DFT results

Within RPBE//r²SCAN+rVV10, the reaction N2(g) → N2* (addition to dangling bonds; one N atom bonds to each site) at an atom of a step's edge and the lower terrace's nearest (bare Si and bare C) on bilayer-stepped 4H-SiC(000-1), otherwise H-saturated (A = 2.62 nm² per surface cell) (remark: r2SCAN+rVV10 missed its lab check on barriers; a barrierless path may exist) is found to have an energy barrier measured from the adsorbed state of 0.18 eV, a transition-state energy relative to the separated reactants of 0.23 eV, a reverse activation barrier E_a(rev) of 0.34 eV and an overall reaction barrier, maximum energy rise from any state to a subsequent state of 0.23 eV.